DFT results

Within PET-MAD-S 1.6+D3(BJ) (machine-learned potential), the (11-20) facet of rhombohedral ordered AlAs0.75Sb0.25 (No. 160) (10.4 Å slab) is found to have a surface energy of 0.87 J/m².

Within PBE, the (0001) facet of rhombohedral InGaO3 (No. 148) (14.3 Å slab) is found to have a surface energy of 1.00 J/m².

Within SCAN, the (010) facet of orthorhombic titanium monosilicide (No. 65) (10.3 Å slab) (remark: doubtful: it includes the strain energy of another functional's geometry) is found to have a surface energy of 1.21 J/m².

The (11-20) facet of rhombohedral molybdenum diboride (7.5 Å slab) was studied in LDA (remark: doubtful: it includes the strain energy of another functional's geometry), where its surface energy equals 3.61 J/m².